Simulation summary

In experiments on Sc2O3 (cubic, Ia-3), the band gap is 6.0 eV. When A-type scandium(III) oxide is calculated with optB88-vdW, the computed bandgap energy is 3.4 eV.
We ran DFT (PBE) on tetragonal SnGeO4 (I-4m2, tetragonal) (+2.4% [001] uniaxial strain) and found that its computed bandgap energy is 0.8 eV.
When MnP-type nickel germanide (+2% [010] uniaxial strain) is calculated with DFT-LDA, the computed bandgap energy is 0.0 eV.
When SnSi2 (P3m1) is calculated with PBEsol+SOC, the computed bandgap energy is 0.0 eV.